Computed values

PbGe3O8 in No. 148 | DFT (PBEsol) | arithmetic mean of the Voigt and Reuss shear moduli: 105.3 GPa | polycrystalline Young's modulus (Hill): 268.9 GPa | highest Γ-point phonon frequency of the simulation cell: 733.7 cm-1 | Poisson's ratio (Voigt–Reuss–Hill average): 0.278 | longitudinal sound speed in the polycrystalline material: 6.592 km s⁻¹ | aggregate shear-wave velocity VS: 3.658 km s⁻¹
BaAg4La in No. 216 | PET-OMat-S (machine-learned potential) | arithmetic mean of the Voigt and Reuss shear moduli: 6.09 GPa | polycrystalline Young's modulus (Hill): 17.49 GPa | C11: 54.25 GPa | C12: 39.78 GPa | C44: 5.43 GPa | Poisson's ratio (Voigt–Reuss–Hill average): 0.435
ZnTaF6 in No. 149 | DFT (PBEsol) | arithmetic mean of the Voigt and Reuss shear moduli: 20.67 GPa | polycrystalline Young's modulus (Hill): 53.58 GPa | C11: 58.42 GPa | C12: 31.42 GPa | C13: 33.84 GPa | C33: 87.39 GPa
InHgF3 in No. 221 | vdW-DF-cx | arithmetic mean of the Voigt and Reuss shear moduli: 15.31 GPa | polycrystalline Young's modulus (Hill): 43.08 GPa | C11: 131.9 GPa | C12: 49.69 GPa | C44: 6.75 GPa
Ga2AlPSb2 in No. 156 | PET-OMat-S (machine-learned potential) | arithmetic mean of the Voigt and Reuss shear moduli: 32.04 GPa | polycrystalline Young's modulus (Hill): 80.06 GPa | C11: 101.8 GPa | C12: 33.22 GPa | C13: 24.12 GPa | C33: 112.6 GPa
La6SbPSe4 in No. 12 | PET-OMat-S (machine-learned potential) | arithmetic mean of the Voigt and Reuss shear moduli: 30.76 GPa | polycrystalline Young's modulus (Hill): 79.42 GPa | Poisson's ratio (Voigt–Reuss–Hill average): 0.291 | longitudinal sound speed in the polycrystalline material: 4.128 km s⁻¹ | aggregate shear-wave velocity VS: 2.240 km s⁻¹ | ΘD (elastic): 241.1 K
Ti2CuPdAl2 in No. 12 | SevenNet-0 (machine-learned potential) | arithmetic mean of the Voigt and Reuss shear moduli: 41.53 GPa | polycrystalline Young's modulus (Hill): 112.3 GPa | Poisson's ratio (Voigt–Reuss–Hill average): 0.352 | longitudinal sound speed in the polycrystalline material: 5.624 km s⁻¹ | aggregate shear-wave velocity VS: 2.689 km s⁻¹ | ΘD (elastic): 361.8 K
LaZn2InGe in Imm2 | PET-MAD-S 1.6 (machine-learned potential) (remark: doubtful: the cell is unstable against strain in DFT) | arithmetic mean of the Voigt and Reuss shear moduli: 30.48 GPa | polycrystalline Young's modulus (Hill): 80.69 GPa | Poisson's ratio (Voigt–Reuss–Hill average): 0.324 | longitudinal sound speed in the polycrystalline material: 4.026 km s⁻¹ | aggregate shear-wave velocity VS: 2.056 km s⁻¹ | ΘD (elastic): 248.4 K
InGa2AlP4 in No. 82 | PET-OMAD-S (machine-learned potential) | arithmetic mean of the Voigt and Reuss shear moduli: 38.36 GPa | polycrystalline Young's modulus (Hill): 98.49 GPa | C11: 110.0 GPa | C12: 59.51 GPa | C13: 58.77 GPa | C33: 109.2 GPa
Fe5NiGa2 in I4/mmm | PET-OMat-S (machine-learned potential) | arithmetic mean of the Voigt and Reuss shear moduli: 59.09 GPa | polycrystalline Young's modulus (Hill): 154.8 GPa | highest Γ-point phonon frequency of the simulation cell: 293.2 cm-1 | Poisson's ratio (Voigt–Reuss–Hill average): 0.310 | longitudinal sound speed in the polycrystalline material: 5.116 km s⁻¹ | aggregate shear-wave velocity VS: 2.683 km s⁻¹
HgZn5Se6 in No. 21 | PET-MAD-S 1.6 (machine-learned potential) | arithmetic mean of the Voigt and Reuss shear moduli: 25.87 GPa | polycrystalline Young's modulus (Hill): 67.55 GPa | Poisson's ratio (Voigt–Reuss–Hill average): 0.306 | longitudinal sound speed in the polycrystalline material: 3.986 km s⁻¹ | aggregate shear-wave velocity VS: 2.108 km s⁻¹ | ΘD (elastic): 243.9 K
TiMoPtAl3 in Amm2 | PET-OMat-S (machine-learned potential) | arithmetic mean of the Voigt and Reuss shear moduli: 76.46 GPa | polycrystalline Young's modulus (Hill): 196.3 GPa | Poisson's ratio (Voigt–Reuss–Hill average): 0.284 | longitudinal sound speed in the polycrystalline material: 5.774 km s⁻¹ | aggregate shear-wave velocity VS: 3.172 km s⁻¹ | ΘD (elastic): 424.1 K